Computed values

crystal  case  theory  remark  ¹⁷O quadrupole coupling constant (C_Q) [MHz]  asymmetry η$_Q$ of the quadrupole coupling tensor
InGaZnO$_4$ in a low-density amorphous state at 4.75 g/cm³  O atom (neighbours Ga at 1.85 Å (which has 4 O), Ga at 1.85 Å (4 O), Zn at 2.01 Å (3 O); 2.92 Å from the defect) at interstitial H (charge -1; as H on metal; nearest metals Zn at 1.7 Å, In at 2.2 Å, In at 2.2 Å, Ga at 2.9 Å and In at 3.3 Å)  HSE06 on r2SCAN geometries  such values missed their lab check; a learned potential made the glass; usually not the lowest form at this charge; includes a lasting rearrangement of the glass; the sign means little, as η is near 1  4.52  0.95